Within r2SCAN, Al2As6B3Ga in No. 8 (remark: doubtful: it includes the strain energy of another functional's geometry) is found to have an energy of mixing ΔE_mix (reference states: GaAl5As6 and GaB5As6, both in space group Cm) of 111.9 meV per atom.